Calculated properties

thermal ALD of Rh on Rh(111) from Rh(MeCp)(chd), then O3, then H2, doses: 10 Pa for 2 s then 100 Pa for 10 s then 100 Pa for 10 s, with 5 s purges, chd: 1,3-cyclohexadiene by a mean-field microkinetic model on r²SCAN+rVV10//rev-vdW-DF2 (worse than guessing on published processes) (remark: this model missed its lab check; the model has no sink for the precursor's carbon, so any that stays limits growth; no sign that the precursor is stable; the slab's lower magnetic state isn't used) → maximum ALD window temperature in a 50–400 °C scan 400 °C
Cl-terminated Si(111) (one Cl per surface Si atom), etch step (*Si)3SiCl + NH3(g) → (*Si)3Si(NH2) + HCl(g) (NH3 replacing Cl), 1.15 nm² cell by rev-vdW-DF2//r²SCAN+rVV10 (remark: not checked against measurements) → reactant adsorption energy (negative if bound) -0.12 eV, ΔE (separated reactants → separated products) 0.39 eV, reaction energy ΔEr (free reactants to adsorbed products, desorption excluded) 0.14 eV, energy required to desorb the volatile reaction product 0.25 eV
α-quartz germanium oxide [No. 152], phosphorus-on-germanium substitution complexed with a germanium-site vacancy, charge -1 by DFT-r2SCAN → Bader partial charge q on one germanium atom lying 3.2 Å from the defect center 2.48 e, Bader partial charge q on one oxygen atom lying 3.4 Å from the defect center -1.42 e, Bader partial charge q on one germanium atom lying 3.5 Å from the defect center 2.48 e, Bader partial charge q on one oxygen atom lying 3.6 Å from the defect center -1.30 e, Bader partial charge q on one oxygen atom lying 3.8 Å from the defect center -1.43 e, Bader partial charge q on one oxygen atom lying 3.9 Å from the defect center -1.27 e
free-standing (010) slab of polar orthorhombic (Pca21) Hf0.5Zr0.5O2 with 6 cation layers, polar axis c, Hf and Zr in alternate planes, 1×2 cell, bare by HSE06 on r²SCAN+rVV10 geometries (remark: not checked against measurements; it may have no barrier to the lower form; only metastable) → vacuum-level difference ΔE_vac between the two sides (absolute value) 0.84 eV
zinc-blende gallium(III) antimonide, antimony-site vacancy complexed with interstitial hydrogen, in its lowest form at each charge by DD-r²SCAN (remark: not checked against measurements) → (0/2+) thermodynamic transition level above the valence band edge 0.14 eV, pressure coefficient of the (+2/0) transition level relative to the valence band maximum -105 meV/GPa, pressure dependence of the (+2/0) level depth below EC, d(EC − ET)/dP 250 meV/GPa
out-diffusion of P toward the Mo/Si-terminated t-MoSi2(110) surface, 1.9 P atoms/nm², from its most stable site 2.15 to 4.3 Å deep to that on the surface by r²SCAN+rVV10 on rescaled rev-vdW-DF2 geometries (remark: not checked against measurements; metastable, as a structure with a displaced host atom lies over 1 eV lower; a lower route may have been missed; the saddle leads to a state with a displaced host atom; not the effective barrier, as the route passes a lower minimum that would trap the atom) → saddle-point energy relative to the initial site, ZPE not included 0.06 eV
amorphous HfSiO4, reaction Si-O + NH3 → Si-NH2 + H-O of one molecule with one Si-O bond, at one 1.59 Å bond picked for a low transition state, with the attacked Si bonded to 4 O, and the leaving O to 1 Si and 1 Hf at an angle of 117° to the bond by PBE0-D3(BJ) on r²SCAN+rVV10 geometries (remark: not checked against measurements; a learned potential made the glass; other bonds change too; the search is unsure in glasses with a metal) → pre-reactive complex energy relative to the separated reactants (free molecule and empty glass) -1.78 eV
H at an O vacancy site in amorphous In W oxide with In and W in the atomic ratio 14:1 by DFT-HSE06 (remark: a learned potential made the glass; not checked against measurements; only 4 of 12 sites gave a value; in r2SCAN it would probably ionise first at some sites) → standard deviation over sites of the lowest single-hop barrier (charge +1, the O about the H rearrange) 0.17 eV
4H-carborundum, beryllium-on-silicon substitution complexed with a titanium-on-silicon substitution, on the hexagonal site of Si and the quasi-cubic site of Si, net spin 2 μB at charge 0 and 1 μB at charge -1 by DFT-HSE06 (remark: the spin is unsure; the carrier changes its orbital on the way; from an extrapolated curve; such barriers missed their lab check, and real ones can be far lower) → ΔEb for electron capture, q = 0 (classical, from potential energy curves along the configuration coordinate) 1.93 eV, height of the crossing point above the initial-state minimum in the configuration coordinate diagram, hole capture at q = -1 0.01 eV
wurtzite AlN with Mg on 16.7% of the cation sites and Si on 16.7% of the cation sites, (0001) film at -2% biaxial strain, one quasi-random Al32Mg8Si8N48 cell, uniform polarization reversal through the layered hexagonal structure by DFT-PBEsol (remark: the same calculation in r2SCAN+rVV10 missed its lab check; real films switch at far lower fields) → intrinsic coercive field from max. dE/dP along the path, forward switching 43.6 MV/cm, intrinsic coercive field from the maximum slope of the switching path, backward 44.1 MV/cm
amorphous Hf2Si2O5N2, reaction Hf-O + HBr → Hf-Br + H-O of one molecule with one Hf-O bond, at one 1.97 Å bond picked as typical, with the attacked Hf bonded to 4 O and 2 N, and the leaving O to 2 Hf at an angle of 132° to the bond, in the product by r²SCAN+rVV10 (remark: a learned potential made the glass; other bonds change too; the molecule falls apart with no barrier; the attacked bond doesn't fully break) → Bader effective charge of the Hf being attacked 2.56 e, Bader charge of the leaving oxygen -1.32 e, Bader charge of the bromine from the molecule -0.59 e, Bader effective charge of the H atom that undergoes transfer 0.66 e
amorphous phase of In-Ga-Zn-O with 2:3:1 cation stoichiometry, O atom (neighbours Ga at 1.82 Å (which has 3 O), Zn at 2.00 Å (4 O), In at 2.11 Å (5 O); 2.86 Å from the defect) at an O vacancy holding one H (charge 0; as H on metal; the missing O was bonded to 1 In, 2 Ga and 1 Zn; nearest metals Ga at 1.9 Å, Zn at 2.1 Å, Ga at 2.5 Å, In at 2.7 Å and Ga at 3.3 Å) by LAK on r²SCAN geometries (remark: a learned potential made the glass; it may ionize in a larger cell; this form is never the stable one in HSE06) → s-channel spin population in the atom's projector augmented-wave sphere 0.006 electrons, p-orbital spin population in the atom's PAW sphere 0.038 electrons
Co-decorated Σ9 (114)[1-10] symmetric tilt grain boundary in fcc Ir, substituting for Ir, 3.19 solute atoms per nm² by LDA + Landauer transport (remark: the same calculation in r2SCAN missed its lab check on pure metals' clean boundaries; a lower structure may exist; the functionals differ widely on the added resistance; what a magnetic solute adds depends strongly on the functional; may not be converged) → change in specific resistance relative to the clean grain boundary 0.012 fΩ m², ASR (area-specific resistance) 0.551 fΩ m², mean reflection coefficient for electrons 53.3 %, area-normalized Landauer conductance 0.9676 ×10¹⁵ S/m²
bare tetragonal SrTiO3(001), SrO-ended, ordered monolayer of C6H6O (R-OH → RO* + H*, R = phenyl, H* on a surface anion), 2.2 molecules per nm², 2 per cell by rev-vdW-DF2 → mean number of surface anchoring bonds 4.5 per molecule, mean bond length between adsorbate O and surface Sr 2.66 Å, mean bond length between adsorbate C and surface Sr 3.13 Å
WCl5 on clean Si0.5Ge0.5(100), p(2×2) reconstruction with asymmetric (buckled) dimers, coverage 0.82 per nm², intact by RPBE-D3//r²SCAN+rVV10 (remark: the same calculation in r2SCAN+rVV10 missed its lab check; distant slab atoms move, so it may depend on the cell's size; one random arrangement of the alloy; at best metastable, as a reacted form is lower in r2SCAN+rVV10) → Ead (negative values indicate attraction to the surface) -1.71 eV
[Ni(NH3)4(H2O)2]3+ cation in aqueous media, octahedral, doublet by B3LYP-D4/C-PCM with 12 explicit outer waters → mean Ni–N(ammine) distance 1.952 Å, mean nickel–oxygen distance for inner-sphere water ligands 2.189 Å, number of H-bonds donated by the solute to the outer waters 12, no. of H-bonds accepted from outer H₂O 2